amorphous oxide with a metal composition of In:Ga:Zn = 1:4:1, O atom (neighbours Ga at 1.79 Å (which has 4 O), Ga at 1.95 Å (5 O), Zn at 1.97 Å (4 O)), pristine, quenched model 6, 1 eV broadening, energies calibrated against the measured ZnO peak
functional: r2SCAN with half a core hole
remark: not checked against measurements; a learned potential made the glass
O K-edge XANES peak height (absolute cross section, peak 1 of 4): 1.06 Mb
X-ray absorption cross-section σ at the 2nd of 4 O K-edge peaks: 0.82 Mb
O K-edge XAS peak height (absolute cross section, 3rd of 4 peaks): 0.85 Mb
O K-edge NEXAFS peak height (absolute cross section, 4th of 4 peaks): 0.85 Mb

amorphous oxide with a metal composition of In:Ga:Zn = 2:1:3, O atom (neighbours Ga at 1.89 Å (which has 5 O), Zn at 2.02 Å (4 O), Zn at 2.06 Å (4 O), In at 2.20 Å (6 O)), pristine, quenched model 1, 1 eV broadening, energies calibrated against the measured ZnO peak
functional: LAK with a full core hole on r2SCAN geometries
remark: not checked against measurements; a learned potential made the glass
O K-edge XANES peak height (absolute cross section, peak 1 of 2): 1.11 Mb
X-ray absorption cross-section σ at the 2nd of 2 O K-edge peaks: 0.69 Mb

amorphous Ga-Zn oxide (Ga:Zn = 2:1), O atom (neighbours Ga at 1.86 Å (which has 4 O), Ga at 1.90 Å (4 O), Zn at 2.08 Å (4 O), Zn at 2.11 Å (4 O)), defect-free, quenched sample 2, 1 eV broadening, energy scale calibrated to ZnO's measured peak
functional: LAK with a full core hole on r2SCAN geometries
remark: not checked against measurements; a learned potential made the glass
O K-edge XANES peak height (absolute cross section, peak 1 of 3): 1.43 Mb
X-ray absorption cross-section σ at the 2nd of 3 O K-edge peaks: 0.88 Mb
O K-edge XAS peak height (absolute cross section, 3rd of 3 peaks): 0.46 Mb

amorphous oxide with a metal composition of In:Ga:Zn = 2:1:2, O atom (neighbours Ga at 1.95 Å (which has 5 O), Zn at 1.96 Å (4 O), Zn at 2.00 Å (4 O), In at 2.10 Å (4 O)), pristine, quenched model 7, 1 eV broadening, energies calibrated against the measured ZnO peak
functional: LAK with a full core hole on r2SCAN geometries
remark: not checked against measurements; a learned potential made the glass
O K-edge XANES peak height (absolute cross section, peak 1 of 2): 1.03 Mb
X-ray absorption cross-section σ at the 2nd of 2 O K-edge peaks: 1.24 Mb

a-GaZnO (Ga:Zn = 1:1), O atom (neighbours Ga at 1.84 Å (which has 4 O), Ga at 1.84 Å (4 O), Zn at 2.01 Å (4 O)), pristine, quenched model 8, 1 eV broadening, energies calibrated against the measured ZnO peak
functional: r2SCAN with half a core hole
remark: not checked against measurements; a learned potential made the glass
σ_abs at the only O K-edge peak: 1.53 Mb

amorphous Ga-Zn oxide (Ga:Zn = 5:1), O atom (neighbours Ga at 1.90 Å (which has 4 O), Ga at 1.95 Å (5 O), Ga at 2.01 Å (5 O), Zn at 2.03 Å (5 O)), defect-free, quenched sample 1, 1 eV broadening, energy scale calibrated to ZnO's measured peak
functional: r2SCAN with a full core hole
remark: not checked against measurements; a learned potential made the glass
O K-edge XANES peak height (absolute cross section, peak 1 of 3): 1.55 Mb
X-ray absorption cross-section σ at the 2nd of 3 O K-edge peaks: 1.03 Mb
O K-edge XAS peak height (absolute cross section, 3rd of 3 peaks): 0.67 Mb

amorphous In-Ga-Zn oxide (In:Ga:Zn = 5:1:6), O atom (neighbours Zn at 2.04 Å (which has 4 O), In at 2.11 Å (6 O), In at 2.30 Å (6 O), In at 2.36 Å (6 O)), defect-free, quenched sample 7, 1 eV broadening, energy scale calibrated to ZnO's measured peak
functional: r2SCAN with a full core hole
remark: not checked against measurements; a learned potential made the glass
O K-edge XANES peak height (absolute cross section, peak 1 of 2): 1.34 Mb
X-ray absorption cross-section σ at the 2nd of 2 O K-edge peaks: 0.66 Mb

amorphous Ga-Zn oxide (Ga:Zn = 1:2), O atom (neighbours Ga at 1.83 Å (which has 4 O), Ga at 1.99 Å (5 O), Zn at 2.05 Å (4 O), Zn at 2.43 Å (5 O)), defect-free, quenched sample 6, 1 eV broadening, energy scale calibrated to ZnO's measured peak
functional: LAK with a full core hole on r2SCAN geometries
remark: not checked against measurements; a learned potential made the glass
O K-edge XANES peak height (absolute cross section, peak 1 of 2): 1.06 Mb
X-ray absorption cross-section σ at the 2nd of 2 O K-edge peaks: 0.58 Mb

amorphous In-Ga-Zn oxide (In:Ga:Zn = 1:3:2), O atom (neighbours Ga at 1.79 Å (which has 4 O), Ga at 1.86 Å (4 O), Ga at 2.02 Å (5 O)), defect-free, quenched sample 6, 1 eV broadening, energy scale calibrated to ZnO's measured peak
functional: r2SCAN with a full core hole
remark: not checked against measurements; a learned potential made the glass
O K-edge XANES peak height (absolute cross section, peak 1 of 2): 1.44 Mb
X-ray absorption cross-section σ at the 2nd of 2 O K-edge peaks: 0.71 Mb

a-InZnO (In:Zn = 1:2), O atom (neighbours Zn at 1.91 Å (which has 4 O), Zn at 2.01 Å (5 O), Zn at 2.06 Å (4 O), In at 2.12 Å (6 O)), pristine, quenched model 7, 1 eV broadening, energies calibrated against the measured ZnO peak
functional: LAK with a full core hole on r2SCAN geometries
remark: not checked against measurements; a learned potential made the glass
O K-edge XANES peak height (absolute cross section, peak 1 of 5): 0.83 Mb
X-ray absorption cross-section σ at the 2nd of 5 O K-edge peaks: 0.74 Mb
O K-edge XAS peak height (absolute cross section, 3rd of 5 peaks): 0.83 Mb
O K-edge NEXAFS peak height (absolute cross section, 4th of 5 peaks): 0.43 Mb
O K-edge NEXAFS peak height (absolute cross section, 5th of 5 peaks): 0.42 Mb

amorphous oxide with a metal composition of In:Ga:Zn = 3:1:1, O atom (neighbours In at 2.01 Å (which has 4 O), In at 2.14 Å (5 O), In at 2.24 Å (6 O); 2.52 Å from the defect) at an O vacancy (charge 0; the missing O was bonded to 2 In and 1 Ga; nearest metals In at 1.6 Å, Ga at 1.7 Å, In at 2.2 Å, In at 3.1 Å and Zn at 3.5 Å), 1 eV broadening, energies calibrated against the measured ZnO peak
functional: LAK with a full core hole on r2SCAN geometries
remark: not checked against measurements; a learned potential made the glass
O K-edge XANES peak height (absolute cross section, peak 1 of 3): 1.03 Mb
X-ray absorption cross-section σ at the 2nd of 3 O K-edge peaks: 0.45 Mb
O K-edge XAS peak height (absolute cross section, 3rd of 3 peaks): 0.52 Mb

a-InZnO (In:Zn = 5:1), O atom (of a hydroxyl; neighbours In at 2.26 Å (which has 6 O), In at 2.32 Å (5 O), In at 2.41 Å (6 O); H at 0.990 Å; 0.99 Å from the defect) at interstitial H (charge +1; as a hydroxyl; nearest metals In at 2.6 Å, In at 2.7 Å, In at 2.9 Å, In at 3.0 Å and In at 3.2 Å), 1 eV broadening, energies calibrated against the measured ZnO peak
functional: LAK with a full core hole on r2SCAN geometries
remark: not checked against measurements; a learned potential made the glass
O K-edge XANES peak height (absolute cross section, peak 1 of 3): 0.93 Mb
X-ray absorption cross-section σ at the 2nd of 3 O K-edge peaks: 1.16 Mb
O K-edge XAS peak height (absolute cross section, 3rd of 3 peaks): 1.00 Mb

a-InGaO (In:Ga = 1:2), O atom (of a hydroxyl; neighbours Ga at 1.98 Å (which has 5 O), In at 2.16 Å (6 O), In at 2.51 Å (7 O); H at 1.002 Å; 1.0 Å from the defect) at interstitial H (charge +1; as a hydroxyl; nearest metals Ga at 2.3 Å, Ga at 2.4 Å, In at 2.5 Å, Ga at 3.0 Å and In at 3.0 Å), 1 eV broadening, energies calibrated against the measured ZnO peak
functional: r2SCAN with a full core hole
remark: not checked against measurements; a learned potential made the glass
σ_abs at the only O K-edge peak: 1.28 Mb

amorphous oxide with a metal composition of In:Ga:Zn = 1:1:2, O atom (neighbours Zn at 1.98 Å (which has 4 O), Zn at 2.00 Å (4 O), In at 2.15 Å (5 O), In at 2.25 Å (6 O); 2.56 Å from the defect) at an O vacancy (charge 0; the missing O was bonded to 1 In and 2 Zn; nearest metals Zn at 1.6 Å, Zn at 1.6 Å, In at 2.1 Å, Zn at 2.8 Å and In at 3.0 Å), 1 eV broadening, energies calibrated against the measured ZnO peak
functional: r2SCAN with half a core hole
remark: not checked against measurements; a learned potential made the glass
O K-edge XANES peak height (absolute cross section, peak 1 of 2): 0.78 Mb
X-ray absorption cross-section σ at the 2nd of 2 O K-edge peaks: 1.04 Mb

amorphous oxide with a metal composition of In:Ga:Zn = 3:1:2, O atom (neighbours Ga at 1.83 Å (which has 4 O), In at 2.11 Å (5 O), Zn at 2.18 Å (4 O), In at 2.33 Å (6 O); 1.65 Å from the defect) at an O vacancy (charge +2; the missing O was bonded to 1 In, 2 Ga and 1 Zn; nearest metals Zn at 2.2 Å, Ga at 2.3 Å, Ga at 2.4 Å, In at 2.5 Å and Zn at 3.4 Å), 1 eV broadening, energies calibrated against the measured ZnO peak
functional: r2SCAN with half a core hole
remark: not checked against measurements; a learned potential made the glass
O K-edge XANES peak height (absolute cross section, peak 1 of 3): 1.07 Mb
X-ray absorption cross-section σ at the 2nd of 3 O K-edge peaks: 1.28 Mb
O K-edge XAS peak height (absolute cross section, 3rd of 3 peaks): 0.53 Mb

a-InGaO (In:Ga = 1:5), O atom (neighbours Ga at 1.83 Å (which has 4 O), Ga at 1.87 Å (4 O), Ga at 1.87 Å (4 O)), pristine, quenched model 8, 1 eV broadening, energies calibrated against the measured ZnO peak
functional: r2SCAN with a full core hole
remark: not checked against measurements; a learned potential made the glass
σ_abs at the only O K-edge peak: 1.15 Mb

amorphous oxide with a metal composition of In:Ga:Zn = 2:3:1, O atom (neighbours Ga at 1.84 Å (which has 4 O), Ga at 1.86 Å (5 O), Zn at 1.92 Å (5 O)), pristine, quenched model 2, 1 eV broadening, energies calibrated against the measured ZnO peak
functional: r2SCAN with half a core hole
remark: not checked against measurements; a learned potential made the glass
O K-edge XANES peak height (absolute cross section, peak 1 of 2): 0.91 Mb
X-ray absorption cross-section σ at the 2nd of 2 O K-edge peaks: 1.31 Mb

amorphous In-Zn oxide (In:Zn = 1:5), O atom (neighbours Zn at 2.02 Å (which has 5 O), Zn at 2.05 Å (5 O), In at 2.20 Å (6 O), In at 2.26 Å (5 O)), defect-free, quenched sample 2, 1 eV broadening, energy scale calibrated to ZnO's measured peak
functional: r2SCAN with a full core hole
remark: not checked against measurements; a learned potential made the glass
O K-edge XANES peak height (absolute cross section, peak 1 of 2): 0.97 Mb
X-ray absorption cross-section σ at the 2nd of 2 O K-edge peaks: 0.81 Mb

amorphous InGaZnO4 of low density (5.24 g/cm³), O atom (neighbours Ga at 1.83 Å (which has 4 O), Zn at 1.93 Å (4 O), Zn at 1.95 Å (4 O)), defect-free, quenched sample 8, 1 eV broadening, energy scale calibrated to ZnO's measured peak
functional: r2SCAN with a full core hole
remark: not checked against measurements; a learned potential made the glass
O K-edge XANES peak height (absolute cross section, peak 1 of 2): 1.23 Mb
X-ray absorption cross-section σ at the 2nd of 2 O K-edge peaks: 0.49 Mb

amorphous oxide with a metal composition of In:Ga:Zn = 3:2:1, O atom (neighbours Ga at 1.82 Å (which has 4 O), In at 2.08 Å (6 O), In at 2.14 Å (6 O)), pristine, quenched model 1, 1 eV broadening, energies calibrated against the measured ZnO peak
functional: LAK with a full core hole on r2SCAN geometries
remark: not checked against measurements; a learned potential made the glass
O K-edge XANES peak height (absolute cross section, peak 1 of 4): 0.87 Mb
X-ray absorption cross-section σ at the 2nd of 4 O K-edge peaks: 0.75 Mb
O K-edge XAS peak height (absolute cross section, 3rd of 4 peaks): 0.75 Mb
O K-edge NEXAFS peak height (absolute cross section, 4th of 4 peaks): 0.34 Mb

amorphous oxide with a metal composition of In:Ga:Zn = 1:3:6, O atom (neighbours Ga at 1.81 Å (which has 4 O), Zn at 1.90 Å (4 O), Zn at 1.97 Å (4 O); 2.46 Å from the defect) at an O vacancy (charge 0; the missing O was bonded to 2 Ga and 2 Zn; nearest metals Ga at 1.5 Å, Zn at 1.6 Å, Zn at 2.3 Å, Ga at 2.7 Å and Ga at 3.5 Å), 1 eV broadening, energies calibrated against the measured ZnO peak
functional: r2SCAN with half a core hole
remark: not checked against measurements; a learned potential made the glass
O K-edge XANES peak height (absolute cross section, peak 1 of 3): 0.50 Mb
X-ray absorption cross-section σ at the 2nd of 3 O K-edge peaks: 1.35 Mb
O K-edge XAS peak height (absolute cross section, 3rd of 3 peaks): 0.62 Mb

amorphous In-Ga oxide (In:Ga = 1:1), O atom (neighbours Ga at 1.99 Å (which has 5 O), In at 2.15 Å (5 O), In at 2.18 Å (6 O), In at 2.45 Å (5 O); 2.8 Å from the defect) at an O vacancy (charge +2; the missing O was bonded to 3 In; nearest metals In at 2.7 Å, In at 2.7 Å, Ga at 2.8 Å, In at 2.9 Å and In at 3.2 Å), 1 eV broadening, energy scale calibrated to ZnO's measured peak
functional: r2SCAN with a full core hole
remark: not checked against measurements; a learned potential made the glass
O K-edge XANES peak height (absolute cross section, peak 1 of 3): 1.12 Mb
X-ray absorption cross-section σ at the 2nd of 3 O K-edge peaks: 0.63 Mb
O K-edge XAS peak height (absolute cross section, 3rd of 3 peaks): 0.54 Mb

a-InGaO (In:Ga = 3:1), O atom (of a hydroxyl; neighbours In at 2.25 Å (which has 6 O), In at 2.25 Å (6 O), In at 2.63 Å (6 O); H at 0.972 Å; 0.97 Å from the defect) at interstitial H (charge +1; as a hydroxyl; nearest metals Ga at 2.5 Å, In at 2.5 Å, In at 2.6 Å, In at 2.6 Å and In at 3.1 Å), 1 eV broadening, energies calibrated against the measured ZnO peak
functional: LAK with a full core hole on r2SCAN geometries
remark: not checked against measurements; a learned potential made the glass
O K-edge XANES peak height (absolute cross section, peak 1 of 2): 1.73 Mb
X-ray absorption cross-section σ at the 2nd of 2 O K-edge peaks: 1.03 Mb

a-GaZnO (Ga:Zn = 1:5), O atom (neighbours Zn at 1.95 Å (which has 4 O), Zn at 1.97 Å (4 O), Zn at 1.97 Å (4 O), Zn at 2.00 Å (4 O)), pristine, quenched model 2, 1 eV broadening, energies calibrated against the measured ZnO peak
functional: r2SCAN with a full core hole
remark: not checked against measurements; a learned potential made the glass
O K-edge XANES peak height (absolute cross section, peak 1 of 2): 1.35 Mb
X-ray absorption cross-section σ at the 2nd of 2 O K-edge peaks: 0.45 Mb

a-InZnO (In:Zn = 1:1), O atom (neighbours Zn at 1.98 Å (which has 4 O), In at 2.15 Å (5 O), In at 2.16 Å (5 O), Zn at 2.20 Å (5 O)), pristine, quenched model 6, 1 eV broadening, energies calibrated against the measured ZnO peak
functional: LAK with a full core hole on r2SCAN geometries
remark: not checked against measurements; a learned potential made the glass
O K-edge XANES peak height (absolute cross section, peak 1 of 2): 0.67 Mb
X-ray absorption cross-section σ at the 2nd of 2 O K-edge peaks: 0.99 Mb

amorphous oxide with a metal composition of In:Ga:Zn = 10:1:1, O atom (neighbours In at 2.05 Å (which has 5 O), In at 2.10 Å (5 O), In at 2.11 Å (6 O)), pristine, quenched model 5, 1 eV broadening, energies calibrated against the measured ZnO peak
functional: LAK with a full core hole on r2SCAN geometries
remark: not checked against measurements; a learned potential made the glass
O K-edge XANES peak height (absolute cross section, peak 1 of 4): 0.90 Mb
X-ray absorption cross-section σ at the 2nd of 4 O K-edge peaks: 0.74 Mb
O K-edge XAS peak height (absolute cross section, 3rd of 4 peaks): 0.57 Mb
O K-edge NEXAFS peak height (absolute cross section, 4th of 4 peaks): 0.28 Mb

a-InZnO (In:Zn = 1:3), O atom (neighbours Zn at 1.92 Å (which has 4 O), Zn at 1.95 Å (3 O), Zn at 1.98 Å (4 O), Zn at 2.05 Å (4 O); 2.71 Å from the defect) at an O vacancy (charge 0; the missing O was bonded to 1 In and 3 Zn; nearest metals Zn at 1.5 Å, Zn at 1.5 Å, In at 2.1 Å, Zn at 2.5 Å and Zn at 3.0 Å), 1 eV broadening, energies calibrated against the measured ZnO peak
functional: LAK with a full core hole on r2SCAN geometries
remark: not checked against measurements; a learned potential made the glass; it may ionize in a larger cell
O K-edge XANES peak height (absolute cross section, peak 1 of 3): 0.91 Mb
X-ray absorption cross-section σ at the 2nd of 3 O K-edge peaks: 0.92 Mb
O K-edge XAS peak height (absolute cross section, 3rd of 3 peaks): 0.38 Mb

a-InZnO (In:Zn = 2:1), O atom (neighbours In at 2.07 Å (which has 5 O), In at 2.13 Å (5 O), In at 2.17 Å (5 O), In at 2.42 Å (6 O); 3.99 Å from the defect) at an O vacancy (charge +2; the missing O was bonded to 2 In and 1 Zn; nearest metals Zn at 1.5 Å, In at 2.1 Å, Zn at 2.7 Å, In at 2.9 Å and Zn at 3.1 Å), 1 eV broadening, energies calibrated against the measured ZnO peak
functional: r2SCAN with half a core hole
remark: not checked against measurements; a learned potential made the glass
O K-edge XANES peak height (absolute cross section, peak 1 of 2): 0.86 Mb
X-ray absorption cross-section σ at the 2nd of 2 O K-edge peaks: 1.10 Mb

a-InGaO (In:Ga = 2:1), mean spectrum of 8 random O atoms, pristine, quenched model 7, 1 eV broadening, energies calibrated against the measured ZnO peak
functional: LAK with a full core hole on r2SCAN geometries
remark: not checked against measurements; a learned potential made the glass
O K-edge XANES peak height (absolute cross section, peak 1 of 2): 0.99 Mb
X-ray absorption cross-section σ at the 2nd of 2 O K-edge peaks: 0.68 Mb

amorphous oxide with a metal composition of In:Ga:Zn = 1:1:4, O atom (neighbours Zn at 1.93 Å (which has 4 O), Zn at 1.97 Å (4 O), Zn at 2.01 Å (5 O), Zn at 2.01 Å (4 O)), pristine, quenched model 5, 1 eV broadening, energies calibrated against the measured ZnO peak
functional: r2SCAN with a full core hole
remark: not checked against measurements; a learned potential made the glass
O K-edge XANES peak height (absolute cross section, peak 1 of 3): 0.76 Mb
X-ray absorption cross-section σ at the 2nd of 3 O K-edge peaks: 0.78 Mb
O K-edge XAS peak height (absolute cross section, 3rd of 3 peaks): 0.79 Mb